Simulation summary

Q: What does DFT-PBEsol give for La3Sr (Pm-3m)?
A: The mean density of states in a window of roughly ±0.4 eV centred on EF is 1.603 states/eV per atom, the Hill shear modulus is 13.98 GPa, the Hill Young's modulus EH is 34.96 GPa, the highest Gamma-point phonon wavenumber of the calculated cell is 113.6 cm^-1, the ΔH_mix from the Fm-3m end members Sr and La is 133.1 meV atom⁻¹ and the Poisson's ratio from the Hill-averaged bulk and shear moduli is 0.250.

Task: estimate the DFT-PBE result for niobium subcarbide (Nb2C) (P-3m1).
Answer: mean density of states in a window of roughly ±0.2 eV centred on EF 0.461 states/eV per atom